DFT results

DFT-r2SCAN run on Fe5Ge2 [#12] finished: density = 8.06 g/cm³, ΔE vs. competing phases = 59 meV/atom, energy of cohesion = 4.45 eV per atom, D(E_F) = 0.52 per eV per atom
DFT-r2SCAN run on AgGe [#139] finished: density = 6.10 g/cm³, ΔE vs. competing phases = 431 meV/atom, energy of cohesion = 2.94 eV per atom, D(E_F) = 0.26 per eV per atom
DFT-r2SCAN run on Ir2Fe3 [#12] finished: density = 14.09 g/cm³, ΔE vs. competing phases = 99 meV/atom, energy of cohesion = 5.74 eV per atom, D(E_F) = 0.61 per eV per atom
DFT-r2SCAN run on Rh2MgGe [#225] finished: density = 9.07 g/cm³, ΔE vs. competing phases = -5 meV/atom, energy of cohesion = 4.76 eV per atom, D(E_F) = 0.27 per eV per atom